SevenNet-l3i5 (machine-learned potential) gives K4OPd2S5 (Cm) a volume of 22.5 Å³/atom.
GAM gives SrTe4Y2 (P2/m) a volume of 39.0 Å³/atom.